1. Ni3CoSi8 in Pm-3m, Sn at the Si position (SnSi), 1 in 16: revPBE D(E) averaged from about 0.4 eV below to about 0.4 eV above EF 0.234 states/eV per atom
2. aluminum diboride in P6/mmm, Hg at the Al position (HgAl), 1 in 8: PBEsol D(E) averaged from about 0.4 eV below to about 0.4 eV above EF 0.150 states/eV per atom
3. Ni5Fe3B4 in Pm: r²SCAN D(E) averaged from about 0.4 eV below to about 0.4 eV above EF 0.570 states/eV per atom, spin polarisation near the Fermi level -44.43 %, maximum site-projected spin moment 2.556 Bohr magnetons
4. Pd3Ag in Pm-3m: PBEsol D(E) averaged from about 0.4 eV below to about 0.4 eV above EF 0.959 states/eV per atom, Voigt–Reuss–Hill shear modulus 56.11 GPa, Young's modulus (Voigt–Reuss–Hill average) 152.5 GPa, ν_VRH 0.359, speed of sound (longitudinal, polycrystalline) 4.643 km s⁻¹, vt (polycrystal) 2.178 km s⁻¹
5. Mo2Nb3TiC3 in P3m1, N at the C position (NC) (next to 3 Mo and 3 Nb), 16.7% N: PBE+D2 D(E) averaged from about 0.4 eV below to about 0.4 eV above EF 0.549 states/eV per atom
6. AlNiHf in P-62m: LDA D(E) averaged from about 0.4 eV below to about 0.4 eV above EF 0.480 states/eV per atom
7. In in I4/mmm, Cd substituting for In, 1 in 27: PBE D(E) averaged from about 0.4 eV below to about 0.4 eV above EF 0.411 states/eV per atom
8. W3Mo5N8 in Cm, neutral N vacancy (site 6 of 6), 32-atom cell: r²SCAN+SOC D(E) averaged from about 0.4 eV below to about 0.4 eV above EF 0.374 states/eV per atom
9. WGeSi in I4mm, In substituting for Si, 20% In: r²SCAN+SOC D(E) averaged from about 0.4 eV below to about 0.4 eV above EF 0.256 states/eV per atom
10. Al10MoNb in R-3: PBE+rVV10L D(E) averaged from about 0.4 eV below to about 0.4 eV above EF 0.234 states/eV per atom
11. TiNbN2 in P3m1: PBE D(E) averaged from about 0.4 eV below to about 0.4 eV above EF 0.620 states/eV per atom
12. B2 RuAl in Pm-3m, neutral Al vacancy, 32-atom cell: PBEsol D(E) averaged from about 0.4 eV below to about 0.4 eV above EF 0.843 states/eV per atom